Q: What does PET-OMAD-S (machine-learned potential) give for filled skutterudite LaRu₄As₁₂?
A: The bulk modulus B is 123 GPa.

Q: What does PET-MAD-S 1.6 (machine-learned potential) give for tetragonal ordered Sc₀.₅In₀.₅N [P4/mmm] (+1% [001] uniaxial strain, lateral dimensions fixed) (remark: without LO-TO splitting)?
A: The highest-frequency Γ mode without LO–TO splitting is 499 cm^-1.